Computed values

We ran DFT-PBEsol on MoGeO$_{2}$ [R-3m, rhombohedral] and found that its ΔE$_{f}$ is -1.36 eV atom⁻¹.

When ordered Cr$_{4}$In$_{0.5}$Ga$_{0.5}$ [P4/m, tetragonal] (1 + 1 superlattice) is calculated with DFT-r2SCAN (remark: not the ground state; doubtful), the DOS within ~0.4 eV of E$_{F}$ is 0.684 states/eV per atom.

We ran DFT-HSE06 on FeLaGe$_{3}$ [I4mm, tetragonal] and found that its DOS within ~0.4 eV of E$_{F}$ is 0.342 states/eV per atom.

We ran DFT-PBEsol on Ti2CuZn3 [R-3m] and found that its ΔE$_{f}$ is -0.20 eV atom⁻¹.

We ran DFT-r2SCAN on ordered Ta$_{1.5}$Nb$_{1.5}$Te [R-3, rhombohedral] (2 + 2 superlattice) and found that its average volume per atom is 18.3 Å^3/atom.

We ran SOGGA on In$_{2}$Au [P6$_{3}$/mmc, hexagonal] (remark: doubtful: it includes the strain energy of another functional's geometry) and found that its ΔE$_{f}$ is -0.08 eV atom⁻¹. As measured, In2Au (Fm-3m) has a formation enthalpy of -18 kcal/mol (298.15 K).

When Al$_{4}$In$_{2}$YGd [P4/mmm, tetragonal] (2 + 2 superlattice) is calculated with DFT-HSE06, the DOS within ~0.4 eV of E$_{F}$ is 0.322 states/eV per atom, the electron spin polarization in an energy window around E$_{F}$ is -3.96 % and the largest local magnetic moment (spin contribution) is 7.149 μ_B.

We ran TM on IrCeSi [I4$_{1}$md, tetragonal] and found that its ΔE$_{f}$ is -0.89 eV atom⁻¹.